First-principles data

vdW-DF-cx predicts that NbRuMo4 [Cmmm] has a density of electronic states g(E) within roughly 0.2 eV on either side of the Fermi level of 0.913 states/eV per atom. GGA-PBEsol gives orthorhombic S1 Se1 Te2 Zn4 [#40] an average electron effective mass of 0.10 m₀. GGA-PBEsol predicts that NiAs-type ScTe [P63/mmc] has a V/N of 24.6 Å³ per atom. r2SCAN meta-GGA gives orthorhombic Nb5 Pb1 [#65] (ε_biax = -0.5% in the (010) plane) a maximum distance from Pb to its first-shell neighbors of 3.480 Å and a perpendicular strain ε_⊥ along the (010) normal of 0.482 %. OFR2 gives MnRh2WO8 [Cmmm] (-3.6% biaxial strain in the (100) plane) a magnetization M of 0.25 Bohr magnetons per atom. r2SCAN meta-GGA predicts that cubic Hf3 Mg1 N1 [#221] has a Poisson's ratio (Voigt–Reuss–Hill average) of 0.307, a polycrystalline P-wave velocity of 4.654 km/s, a polycrystalline transverse sound velocity of 2.456 km/s and a Debye temperature from elastic wave velocities of 314.7 K. GGA-PBEsol gives orthorhombic Ca2 Hg1 Pt2 [#71] (cell parameters taken from Ca2Pt2Zn) a B_0 of 120 GPa. optB88-vdW gives hexagonal Ge2 Ru1 Y3 Zn3 [#189] a V/N of 19.9 Å³ per atom. r2SCAN meta-GGA predicts that monoclinic C2 Ge1 Si1 Sn4 [#6] (at 8 GPa) has a density of electronic states g(E) within roughly 0.2 eV on either side of the Fermi level of 0.208 states/eV per atom. GGA-PBEsol predicts that trigonal Al1 B2 N2 P1 [#156] has a ΔH_f of -0.67 eV atom⁻¹. GGA-PBEsol gives cubic Fe1 H6 Li1 Na2 [#225] a V/N of 8.8 Å³ per atom. PET-MAD-S 1.6 (machine-learned potential) gives orthorhombic ordered PbSe0.5S1.5 [#65] a polycrystalline transverse sound velocity of 1.874 km/s and a Debye temperature from elastic wave velocities of 213.6 K. GGA-PBEsol predicts that Co4PdCu [Cm] has a magnetization M of 1.17 Bohr magnetons per atom. DFT-LDA gives tetragonal Al4 As3 In1 P2 [#119] a lowest optical-branch frequency at the BZ center (negative for an imaginary mode) of 54.43 cm^-1. r2SCAN meta-GGA predicts that stannite-type Cu2CdSiTe4 (ε_biax = -4.5% in the (100) plane, all other strains zero) has an elastic strain energy of 47.16 meV/atom and a mean biaxial stress (tension positive) of -6.565 GPa. N12 predicts that hexagonal Al3 Co1 Si2 Y3 [#189] (+3% shear, axes [0001] and [1-100]) has a density of electronic states g(E) within roughly 0.2 eV on either side of the Fermi level of 0.286 states/eV per atom, an elastic strain energy of 6.127 meV/atom and a shearing stress (τ) of 3.625 GPa.